Computed values

Task: estimate the r2SCAN+rVV10 result for 1L-NbOBr2 in the NbOI2-type phase (at -2% strain along the halogen-bridged axis with the other axis held, uniform polarization reversal at fixed lattice) (remark: not checked against measurements).
Answer: switching barrier 17.53 meV per 8-atom cell